Calculated properties

We ran r²SCAN on Zn2SrCs2Se2S2 in C2/m and found that its average Se nearest-neighbor distance is 2.547 Å and its average S nearest-neighbor distance is 2.274 Å.

We ran r²SCAN on Na4Hg4Te3Se in Cm and found that its average Se nearest-neighbor distance is 2.521 Å and its average Te nearest-neighbor distance is 2.692 Å.

When ordered AuPSe1.5S0.5 in P1 is calculated with r2SCAN+D3(BJ), the average Se nearest-neighbor distance is 2.162 Å.

We ran r2SCAN+D3(BJ) on Si2Sb2TeSe5 in P1 and found that its average Se nearest-neighbor distance is 2.288 Å.

We ran r2SCAN+D3(BJ) on Zr2Te3SeCl4 in Cm and found that its average Se nearest-neighbor distance is 2.519 Å and its average Te nearest-neighbor distance is 2.634 Å.

When PbNa2GeTeSe3 in Cm is calculated with r²SCAN, the average Se nearest-neighbor distance is 2.361 Å and the average Te nearest-neighbor distance is 2.633 Å.